Q: What does r2SCAN+U give for ZnNiSnO<sub>4</sub> (Imma)?
A: The dE_g/dP is 17.9 meV/GPa, the computed dE_g/d ln V is -3.00 eV, the computed hydrostatic deformation potential of the lowest direct gap (dE/d ln V) is -3.00 eV, the volume dependence of the magnetic moment, ∂ln m/∂ln V is 0.01 and the bulk modulus is 168 GPa.

Q: What does r2SCAN+rVV10 give for C<sub>20</sub>H<sub>16</sub>N<sub>2</sub>O<sub>2</sub> (P-1)?
A: The dE_g/dP is -83.3 meV/GPa, the computed dE_g/d ln V is 1.08 eV, the computed hydrostatic deformation potential of the lowest direct gap (dE/d ln V) is 0.90 eV and the bulk modulus is 13.0 GPa.

Q: What does r2SCAN+U give for SrMn<sub>3</sub>O(PO<sub>4</sub>)<sub>3</sub> (P2<sub>1</sub>/m)?
A: The dE_g/dP is 39.2 meV/GPa, the computed dE_g/d ln V is -2.88 eV, the computed hydrostatic deformation potential of the lowest direct gap (dE/d ln V) is -2.45 eV, the volume dependence of the magnetic moment, ∂ln m/∂ln V is 0.13 and the bulk modulus is 73.3 GPa.

Task: estimate the r²SCAN result for MgO2 (Pa-3).
Answer: dE_g/dP 25.1 meV/GPa, computed dE_g/d ln V -3.58 eV, computed hydrostatic deformation potential of the lowest direct gap (dE/d ln V) -3.92 eV and bulk modulus 143 GPa

Q: What does r²SCAN give for Ho<sub>2</sub>O<sub>2</sub>Se (P-3m1) (remark: 4f levels left out)?
A: The dE_g/dP is 12.7 meV/GPa, the computed dE_g/d ln V is -1.59 eV, the computed hydrostatic deformation potential of the lowest direct gap (dE/d ln V) is -3.28 eV and the bulk modulus is 125 GPa.

Task: estimate the r2SCAN+rVV10 result for B2 rubidium chloride.
Answer: dE_g/dP 226 meV/GPa, computed dE_g/d ln V -5.28 eV, computed hydrostatic deformation potential of the lowest direct gap (dE/d ln V) -5.11 eV and bulk modulus 23.4 GPa
In experiments on it, the bulk modulus is 17.9 GPa (8-coordinate, high-pressure phase). In experiments on RbCl (NaCl structure, Fm-3m), the pressure slope of the gap is 160 meV/GPa (from exciton energy shift).

Q: What does r2SCAN+rVV10 give for ordered FeTe<sub>0.75</sub>Se<sub>0.25</sub> (P1)?
A: The dE_g/dP is -25.2 meV/GPa, the computed dE_g/d ln V is 0.54 eV, the computed hydrostatic deformation potential of the lowest direct gap (dE/d ln V) is 0.77 eV, the volume dependence of the magnetic moment, ∂ln m/∂ln V is 0.24 and the bulk modulus is 21.3 GPa.

Q: What does r2SCAN+rVV10 give for Cs<sub>4</sub>In<sub>2</sub>S<sub>5</sub> (P-1)?
A: The dE_g/dP is 48.8 meV/GPa, the computed dE_g/d ln V is -0.95 eV, the computed hydrostatic deformation potential of the lowest direct gap (dE/d ln V) is -0.95 eV and the bulk modulus is 19.5 GPa.

Q: What does r²SCAN give for La<sub>12</sub>Cu<sub>6</sub>O<sub>25</sub> (C2)?
A: The dE_g/dP is -21.0 meV/GPa, the computed dE_g/d ln V is 3.04 eV, the computed hydrostatic deformation potential of the lowest direct gap (dE/d ln V) is 2.73 eV, the volume dependence of the magnetic moment, ∂ln m/∂ln V is 1.69 and the bulk modulus is 145 GPa.

Q: What does r²SCAN give for Rb<sub>3</sub>LaAs<sub>2</sub>O<sub>6</sub> (P-3m1)?
A: The dE_g/dP is 11.9 meV/GPa, the computed dE_g/d ln V is -0.43 eV and the bulk modulus is 36.3 GPa.

Task: estimate the r2SCAN+rVV10 result for C4H4MnN8O2 (P21/c).
Answer: dE_g/dP 29.0 meV/GPa, computed dE_g/d ln V -0.65 eV, computed hydrostatic deformation potential of the lowest direct gap (dE/d ln V) -0.77 eV, volume dependence of the magnetic moment, ∂ln m/∂ln V 0.06 and bulk modulus 22.4 GPa

Q: What does r²SCAN give for LiScF4 (I41/a)?
A: The dE_g/dP is 35.9 meV/GPa, the computed dE_g/d ln V is -3.61 eV, the computed hydrostatic deformation potential of the lowest direct gap (dE/d ln V) is -3.24 eV and the bulk modulus is 100 GPa.

Task: estimate the r²SCAN result for Cu<sub>2</sub>ZnO<sub>4</sub> (I4<sub>1</sub>/a).
Answer: dE_g/dP -3.1 meV/GPa, computed dE_g/d ln V 0.45 eV, computed hydrostatic deformation potential of the lowest direct gap (dE/d ln V) 0.33 eV and bulk modulus 147 GPa

Q: What does r²SCAN give for strontium hexafluorozirconate (Cmme)?
A: The dE_g/dP is 16.8 meV/GPa, the computed dE_g/d ln V is -1.47 eV, the computed hydrostatic deformation potential of the lowest direct gap (dE/d ln V) is -1.47 eV and the bulk modulus is 87.3 GPa.

Q: What does r²SCAN give for Y3ScO6 (R-3)?
A: The dE_g/dP is 33.0 meV/GPa, the computed dE_g/d ln V is -5.13 eV, the computed hydrostatic deformation potential of the lowest direct gap (dE/d ln V) is -5.13 eV and the bulk modulus is 155 GPa.

Task: estimate the r²SCAN result for MgCd3O4 (Cmmm).
Answer: dE_g/dP 12.9 meV/GPa, computed dE_g/d ln V -1.94 eV, computed hydrostatic deformation potential of the lowest direct gap (dE/d ln V) -1.94 eV and bulk modulus 151 GPa